DFT results

At the r²SCAN level, the CdZnTe2(110)/La interface shows an interfacial energy σ of -3.42 J/m².